Simulation summary

a-SiO2 with an OH site density of 4.1 sites/nm², reaction [C4H10O3P]* + Ru(tmm)(CO)3 → [C4H10O3P]Ru(tmm)(CO)2* + CO (Ru(tmm)(CO)3 = tricarbonyl(trimethylenemethane)ruthenium) at a full inhibitor layer of butylphosphonic acid (bound by BuPO3H2 + OH* → PC4H10O3* + H2O; 3.4 per nm²), less one molecule per cell,, 1.45 nm² supercell, gas pressure 10 Pa
functional: transition-state theory on HSE06-D3(BJ)//r²SCAN+rVV10
remark: not checked against measurements; one patch of a glass that a learned potential made; the slab has a lower form; with estimated vibrations
Ea for desorption of the gaseous product (Arrhenius, 250 °C): 0.24 eV
decadic logarithm of the rate constant for release of the gaseous product from the surface in s⁻¹ at 250 °C: 12.8